With r2SCAN+rVV10, we obtain for an inhibitor layer of HCOOH (bound by HCOOH → CHO2* + ½ H2) on Cu (111), bare (supercell area 1.48 nm², surface density 0.7 molecules per nm²) a mean interatomic distance of the O-Cu bonds to the surface of 1.98 Å, an average Bader charge on each molecule's largest adsorbed fragment of -0.66 e and a change in surface dipole moment per simulation cell from the uninhibited surface (positive when its positive end faces outward) of 0.10 e Å.